Simulation summary

| formula | space group | case | theory | result | measured |
|---|---|---|---|---|---|
| Zr4Ge3Si5 | I-4m2 | - | r²SCAN | shear modulus μ 92 GPa; modulus of elasticity in tension 221 GPa | - |
| rhombohedral As₂O₆Sr₃ | R3̄c | - | HSE | calculated VBM–CBM gap 4.59 eV | - |
| monoclinic B₆CuNa₅Nd₄O₁₈ | Cm | - | r²SCAN | atomic volume 12.0 Å3/atom | - |
| tetragonal AsCuIn₂Se₂ | I4̄m2 | - | r2SCAN+rVV10 | atomic volume 25.5 Å3/atom | - |
| tetragonal SSbSrTh | P4/nmm | - | r2SCAN+rVV10 | compression modulus 70 GPa | - |
| tetragonal GaLiS₂ | I4̄2d | - | r2SCAN+rVV10 | shear modulus μ 24 GPa; modulus of elasticity in tension 62 GPa | - |
| orthorhombic Mg₃O₈V₂ | Cmce | - | GGA-PBEsol | ρ 3.51 g/cm³; ΔE vs. competing phases -25 meV atom⁻¹ | density 3.473 g/cm³ (orthorhombic, calculated from X-ray cell) |
| tetragonal BaC₂Si₄ThW₄ | P4/mmm | - | r²SCAN | surface energy γ of the lowest-energy face in its most stable termination 0.16 J/m2; work function Φ for the most stable facet and termination 2.14 eV | - |
| trigonal CrGaS₃ | P31c | - | HSE | calculated lowest direct bandgap 2.50 eV | - |
| monoclinic Er₄Ge₆Mg₇ | C2/m | - | r²SCAN | ΔEf -0.59 eV atom⁻¹ | - |
| cubic C₇Hf₆Nb₂ | Fm3̄m | - | r²SCAN | surface energy γ of the lowest-energy face in its most stable termination 1.76 J/m2; work function Φ for the most stable facet and termination 3.40 eV | - |
| hexagonal Co₂NiSb₃ | P6₃/mcm | - | r²SCAN | atomic volume 16.8 Å3/atom | - |
| hexagonal Bi₃PtSr₅ | P6₃/mcm | - | r2SCAN+rVV10 | compression modulus 35 GPa | - |
| La2HfN3 | C2/m | - | r²SCAN | total magnetic moment per atom 0.00 μB per atom | - |
| orthorhombic CuLaS₃Sr | Pnma | - | r²SCAN | atomic volume 22.3 Å3/atom | - |
| cubic Ag₃NbS₄ | P4̄3n | - | r2SCAN+rVV10 | total magnetic moment per atom 0.00 μB per atom | - |
| Be4Te3Se | I-42m | interstitial H | the study of a defect (r2SCAN+rVV10, against HSE06's band edges) | defect formation energy (DFE) with EF at the center of the band gap, under defect-favoring growth conditions 1.88 eV | - |
| Cr2VBO6 | Pnma | (010) surface | r²SCAN | ionisation energy 4.58 eV | - |
| tau-Al₃B₆Ni₂₀ (111) surface | - | spin polarisation off | r²SCAN | E_vac − EF 4.79 eV | - |
| ScTi8N11 | P-1 | - | r²SCAN | ΔEf -1.74 eV atom⁻¹ | - |
| monoclinic Hf₅N₄Sc | C2/m | - | r²SCAN | shear modulus μ 118 GPa; modulus of elasticity in tension 297 GPa | - |
| CuCo2InS4 | I-42m | - | HSE | calculated lowest direct bandgap 2.88 eV; calculated band-gap energy (incl. SOC) 2.62 eV | - |
| orthorhombic Al₂Ru₃Si | Cmmm | - | r2SCAN with the RPA's correction | average E_f of a set of vacancies after RPA correction 2.17 eV | - |
| hexagonal BCo₄La | P6/mmm | compare: mixture | LDA against the same mixture relaxed again | LDA decomposition energy (compound minus competing-phase mixture) -4 meV atom⁻¹ | - |
| trigonal SeTe | P3₂21 | hydrogen interstitial | the study of a defect (r2SCAN+rVV10, against HSE06's band edges) | defect formation energy (DFE) with EF at the center of the band gap, under defect-favoring growth conditions 1.57 eV | - |
| tetragonal Ba₂LaO₇V₂ | I4/mmm | - | r²SCAN | maximum magnetic moment on an individual atom 1.20 Bohr magnetons; net magnetization 0.00 T; energy of the lowest non-ferromagnetic order relative to the ferromagnetic state -11 meV per magnetic atom | - |
| LaAl2 | P6/mmm | (10-11) surface | r²SCAN | E_vac − EF 3.68 eV | - |
| tetragonal NbO₃Rb | P4mm | - | r²SCAN | compression modulus 62 GPa | - |
| tetragonal Ga₄In₂S₉ | P4̄n2 | - | r2SCAN+rVV10 | shear modulus μ 20 GPa; modulus of elasticity in tension 50 GPa | - |
| K7AgV8Te8O48 | P-3 | - | r²SCAN | ΔEf -1.78 eV atom⁻¹ | - |
| trigonal O₆SnTi₂ | P3̄1m | - | HSE | calculated lowest direct bandgap 4.03 eV; calculated band-gap energy (incl. SOC) 3.53 eV; ρ 5.37 g/cm³; ΔE vs. competing phases 61 meV atom⁻¹ | - |
| tetragonal Co₂InSe₂ | I4/mmm | - | r2SCAN+rVV10 | atomic volume 19.9 Å3/atom | - |